MgCdSe2 (I-42d), (110) surface, 10.6 Å film by PBE0@PBE => calculated minimum direct band gap 3.523 eV
tetragonal SnZnCu2Se4 (I-42m), Br-on-Se substitution, 1/16 substitution by MACE-MPA-0 (machine-learned potential) => ΔE_sub 0.1 eV
monoclinic ordered In0.25Al0.75N (Cm), neutral Al vacancy defect (site 1 of 3), 32 atoms per supercell, pure elements as reference by DFT (PBEsol) => ΔE_f 8.9 eV
2H-CuGaO2 (P63/mmc), (11-20) surface, 5.9 Å film by DFT (PBEsol) => ionisation energy 5.0 eV
cubic SnFe3 (110) surface (Fm-3m), d_slab = 8.4 Å by DFT (PBEsol) => specific surface energy 1.7 J/m²
ordered NiGe0.5Si0.5, (100) surface slab, ca. 9 Å thick, outermost germanium exchanged for vanadium by DFT (PBEsol) => average nearest-neighbor distance ⟨d_NN⟩ 2.318 angstrom, vertical distance between the top and bottom atoms 7.655 angstrom, distance from a substituted site to the nearest host atom in the film 2.426 angstrom
orthorhombic CuCoGe2 (100) surface (Pmn2_1), d_slab = 5.2 Å by DFT (PBEsol) => mean density of states in a window of roughly ±0.2 eV centred on E_F 0.521 states/eV per atom
SiSn (F-43m) by HSE06@PBE => calculated minimum direct band gap 1.330 eV
monoclinic ordered W0.5Mo0.5O3 (Pm) by DFT-LDA (remark: doubtful) => orientationally averaged effective hole mass (harmonic average) 1.733 m0
ferroelectric NbLiO3 by AM05 => calculated band gap E_g 3.3 eV; vs observed: band gap = 4.2 eV (trigonal, single crystal)
monoclinic Al4GeO8 (C2/m) by DFT (r2SCAN) => shortest interatomic distance 1.743 angstrom
beta-Ge3N4 (P6_3/m) by HSE06@PBE => calculated band gap E_g 3.3 eV